Compound & Space group & System & Method & Remark & Result \\
\hline
diamond cubic Si & Fd-3m & Al on Si's site next to Te on Si's site, charge 0, spin 1/2, about C3v symmetry, nucleus: Te with 3 Si at 2.62 Å and 1 Al at 2.69 Å, part of the defect, 2.62 Å from the atom with the most spin & PBEsol on HSE06 geometries & the cell is far too small for this state; the isotropic part lacks core polarization; in a test radical the isotropic part was over 25% off the all-electron value & isotropic ¹²⁵Te hyperfine coupling a -1869 MHz; anisotropic ¹²⁵Te hyperfine constant b (A∥ = a + 2b) -18.5 MHz \\
isolated S atom on the clean (10$\bar{1}$0) surface of wurtzite-phase ZnO & - & - & r2SCAN+rVV10 & - & closest Zn separation at the diffusion saddle point (lowest-barrier hop) 2.26 angstrom; h$_{TS}$ of the easiest hop (zero at the clean surface's outermost atom) 1.59 angstrom; Bader charge at the saddle point of the lowest-barrier hop -0.22 e; magnitude of the Hirshfeld atomic spin population N↑ − N↓ of the adatom at the easiest hop's saddle point 1.32 μB \\
ferromagnetic Co(0001) surface with one top-plane Co atom replaced by Nb & - & - & BEEF-vdW on rescaled rev-vdW-DF2 geometries & the same calculation in rev-vdW-DF2 missed its lab check on pure metals & Nb-on-Co substitutional formation energy E$_{form}$ with chemical potentials from the elemental solids (Co ferromagnetic) 0.23 eV; segregation energy E$_{seg}$ with respect to the same type of site at a depth of 4.0 Å (negative if this site is favoured) -0.08 eV \\
monoclinic HfO2 & P21/c & Ca on Hf's site next to N on O's site, charge -2, spin 1/2, on the O site with 4 Hf at a mean 2.20 Å, about C1 symmetry, nucleus: O with 4 Hf at 2.11 to 2.30 Å, 2.6 Å from the atom with the most spin & HSE06 & - & ¹⁷O isotropic hyperfine coupling constant -12.2 MHz; anisotropic ¹⁷O hyperfine coupling constant b (A∥ = a + 2b) -4.53 MHz; local spin population from Voronoi analysis 0.025 electrons; PAW-sphere s spin population of the atom 0.002 electrons; p-orbital spin population in the atom's PAW sphere 0.021 electrons \\